First-principles data

Sr<sub>2</sub>Sc<sub>2</sub>Si<sub>2</sub>O in #139
functional: GGA-PBEsol
incompressibility: 63 GPa

Sn<sub>3</sub>BiSbSe<sub>6</sub> in #149
functional: DFT-LDA
incompressibility: 44 GPa

Mg2Sc2Si2O in I4/mmm
functional: SevenNet-l3i5 (machine-learned potential)
incompressibility: 70 GPa

ruthenium monosilicide in #129
functional: r²SCAN
incompressibility: 215 GPa

Ba<sub>2</sub>MgTe<sub>2</sub>F<sub>2</sub> in #115
functional: GGA-PBEsol
incompressibility: 42 GPa

BAlPSb in #160
functional: DFT-LDA
incompressibility: 93 GPa

Nb2Se3 in P21/m
functional: GGA-PBEsol
incompressibility: 89 GPa

BaLaMnO4 in I4mm
functional: MACE-MPA-0 (machine-learned potential)
incompressibility: 86 GPa

TaNiSi in #189
functional: GGA-PBEsol
incompressibility: 229 GPa

LaBi<sub>4</sub>AgS<sub>8</sub> in #160
functional: GGA-PBEsol
incompressibility: 49 GPa

NbTa<sub>2</sub>Mo<sub>3</sub> in #38
functional: GGA-PBEsol
incompressibility: 239 GPa

HgZn<sub>3</sub>S<sub>3</sub>Se in #156
functional: PET-OMAD-S (machine-learned potential)
incompressibility: 67 GPa

Pb<sub>3</sub>MgSe<sub>4</sub> in #123
functional: PET-OMat-S (machine-learned potential)
incompressibility: 47 GPa

Al<sub>2</sub>S<sub>2</sub>Se in #44
functional: GGA-PBEsol
incompressibility: 33 GPa

Nd3SrN in Pm-3m
functional: HSE
incompressibility: 51 GPa

Na<sub>2</sub>Ba in #194
functional: PET-OMAD-S (machine-learned potential)
incompressibility: 7 GPa

ScHfZr2 in P4/mmm
functional: PET-OMat-S (machine-learned potential)
incompressibility: 77 GPa

Pb<sub>2</sub>SnS<sub>2</sub>Te in #156
functional: PET-MAD-S 1.6 (machine-learned potential)
incompressibility: 49 GPa

TlPS<sub>3</sub> in #71
functional: GGA-PBEsol
incompressibility: 18 GPa

ZrTiTa<sub>2</sub>Mo<sub>6</sub> in #38
functional: EAM (force field)
incompressibility: 216 GPa

NbVMo<sub>2</sub> in #225
functional: PET-OMAD-S (machine-learned potential)
incompressibility: 207 GPa

BaAlSiF in #129
functional: GGA-PBEsol
incompressibility: 54 GPa

Y<sub>3</sub>AuCu<sub>2</sub> in #123
functional: HSE
incompressibility: 73 GPa

MgZn<sub>4</sub>SeTe<sub>4</sub> in #44
functional: GGA-PBEsol
incompressibility: 49 GPa